Calculated properties

| Formula | Symmetry | Case | Functional | Remark | Formation enthalpy [eV] |
|---|---|---|---|---|---|
| Sr2LaRh | Cm | neutral Rh interstitial, 36-atom cell, from the pure elements | DFT-PBEsol | doubtful: it relaxed to a cell whose proportions differ from the given one's by over 8% | -1.04 |
| CaMg2Pd9 | P4/mmm | neutral Ca-on-Pd antisite (site 2 of 4), 24-atom cell, from the pure elements | vdW-DF-cx | doubtful: it includes the strain energy of another functional's geometry | -0.80 |
| Mo2W5 | R-3m | neutral V(W) center (next to 4 Mo and 4 W), 28-atom cell, W-rich | DFT-HSE06 | doubtful: it includes the strain energy of another functional's geometry | 4.05 |
| Au2InSb | P-6m2 | neutral In(Sb) center, 32-atom cell, from the pure elements | DFT-HSE06 | doubtful: it includes the strain energy of another functional's geometry | -0.50 |
| Sn3HfS3Se5 | P3m1 | neutral Se(Sn) center (site 3 of 3), 36-atom cell, from the pure elements | HSE06+D3(BJ) | doubtful: it includes the strain energy of another functional's geometry | 2.47 |
| GaFeCr2N | P4/mmm | neutral V(Fe) center, 30-atom cell, from the pure elements | PET-OMat-S (machine-learned potential) | - | 0.37 |
| cubic diamond (carbon) | - | neutral O(i) center, 54-atom cell, from the pure elements | DFT-PBEsol | - | 7.75 |
| AlNi6Te2 | Cm | neutral Ni(Te) center (5-fold site), 36-atom cell, from the pure elements | MACE-MPA-0 (machine-learned potential) | - | 2.85 |
| Zn5CdMg2O8 | P3m1 | neutral V(Cd) center, 64-atom cell, from the pure elements | r2SCAN+D4 | doubtful: a reported test of magnetic order or of stability may not show what is said of it | 4.53 |
| cadmium silicon arsenide | P-4m2 | neutral V(Cd) center, 32-atom cell, from the pure elements | DFT-PBEsol | - | 0.66 |
| rock-salt indium(III) nitride | Fm-3m | neutral F(i) center, 32-atom cell, from the pure elements | SevenNet-l3i5 (machine-learned potential) | - | 0.25 |
| Ga2CaAs2O7 | R32 | neutral O(i) center, 36-atom cell, from the pure elements | DFT (LDA) | doubtful: it includes the strain energy of another functional's geometry | -1.20 |